First-principles data

According to PET-MAD-S 1.6 (machine-learned potential), NTi6 (P-31m, no. 162) has a C44 of 61.41 GPa, a Poisson's ratio (Voigt–Reuss–Hill average) of 0.288, an aggregate compressional wave velocity VP of 6.667 km s⁻¹, a polycrystalline transverse sound velocity of 3.635 km s⁻¹ and a Debye characteristic temperature from elastic data of 484.1 K.

At the PET-MAD-S 1.6 (machine-learned potential) level, C2GaTi3 MAX phase shows a C44 of 122.8 GPa, a Poisson's ratio (Voigt–Reuss–Hill average) of 0.206, an aggregate compressional wave velocity VP of 7.685 km s⁻¹, a polycrystalline transverse sound velocity of 4.675 km s⁻¹ and a Debye characteristic temperature from elastic data of 661.2 K.

According to PBEsol, CsLi2LaI6 (R3) has a C44 of 3.73 GPa, a highest zone-center phonon frequency of the computed cell of 218.1 cm^-1, a Poisson's ratio (Voigt–Reuss–Hill average) of 0.331, an aggregate compressional wave velocity VP of 2.064 km s⁻¹, a polycrystalline transverse sound velocity of 1.038 km s⁻¹ and a Debye characteristic temperature from elastic data of 102.7 K.

According to SevenNet-l3i5+D3(BJ) (machine-learned potential), Bi4As2Se3 (P-3m1) has a C44 of 31.78 GPa and a Poisson's ratio (Voigt–Reuss–Hill average) of 0.314.

According to MACE-MPA-0+D3(BJ) (machine-learned potential), LiTe2Y (I41/amd, no. 141) has a C44 of 19.83 GPa, a Poisson's ratio (Voigt–Reuss–Hill average) of 0.220, an aggregate compressional wave velocity VP of 3.734 km s⁻¹, a polycrystalline transverse sound velocity of 2.238 km s⁻¹ and a Debye characteristic temperature from elastic data of 244.3 K.

According to PET-OMAD-S (machine-learned potential), NiAs-type MgSe has a C44 of 28.85 GPa, a Poisson's ratio (Voigt–Reuss–Hill average) of 0.273, an aggregate compressional wave velocity VP of 5.032 km s⁻¹, a polycrystalline transverse sound velocity of 2.813 km s⁻¹ and a Debye characteristic temperature from elastic data of 341.7 K.

According to MACE-MPA-0 (machine-learned potential), Se2SnTa (P-6m2, no. 187) has a C44 of 8.10 GPa and a Poisson's ratio (Voigt–Reuss–Hill average) of 0.335.

According to PET-OMAD-S (machine-learned potential), AgVZr (P4/nmm, no. 129) has a C44 of 23.40 GPa, a Poisson's ratio (Voigt–Reuss–Hill average) of 0.416, an aggregate compressional wave velocity VP of 4.216 km s⁻¹, a polycrystalline transverse sound velocity of 1.601 km s⁻¹ and a Debye characteristic temperature from elastic data of 209.8 K.

According to SevenNet-l3i5 (machine-learned potential), FKRb2Te (P4/mmm, no. 123) has a C44 of 9.86 GPa, a Poisson's ratio (Voigt–Reuss–Hill average) of 0.303, an aggregate compressional wave velocity VP of 2.979 km s⁻¹, a polycrystalline transverse sound velocity of 1.582 km s⁻¹ and a Debye characteristic temperature from elastic data of 163.4 K.

According to PET-MAD-S 1.6 (machine-learned potential), CaLa2SbN (P4/mmm) has a C44 of 49.74 GPa, a Poisson's ratio (Voigt–Reuss–Hill average) of 0.268, an aggregate compressional wave velocity VP of 4.315 km s⁻¹, a polycrystalline transverse sound velocity of 2.428 km s⁻¹ and a Debye characteristic temperature from elastic data of 275.4 K.

According to MACE-MPA-0 (machine-learned potential), In2Ga3As3Sb2 (R3m) has a C44 of 18.83 GPa, a Poisson's ratio (Voigt–Reuss–Hill average) of 0.303, a HV (empirical estimate) of 3.206 GPa, an aggregate compressional wave velocity VP of 3.779 km s⁻¹, a polycrystalline transverse sound velocity of 2.009 km s⁻¹ and a Debye characteristic temperature from elastic data of 218.5 K.

At the SOGGA level, MgPtIn (F-43m) shows a C44 of 23.07 GPa, a directionally averaged bare plasma frequency of 7.162 eV, a direction-averaged ρλ of 9.636 10⁻¹⁶ Ω m², a Poisson's ratio (Voigt–Reuss–Hill average) of 0.382, an aggregate compressional wave velocity VP of 3.779 km s⁻¹ and a polycrystalline transverse sound velocity of 1.649 km s⁻¹.